DFT results

TiMo₄ (R-3m, rhombohedral) / optB86b-vdW (remark: doubtful: it includes the strain energy of another functional's geometry) / E_form: -0.14 eV per atom
Pt2Pd7 (P-31m) / MACE-MPA-0 (machine-learned potential) / E_form: -0.02 eV per atom
Hf₆InPb (P-6m2, hexagonal) / SevenNet-0 (machine-learned potential) / E_form: -0.07 eV per atom
HfVTa₄Si₄ (P4/m, tetragonal) / mBEEF / E_form: -0.51 eV per atom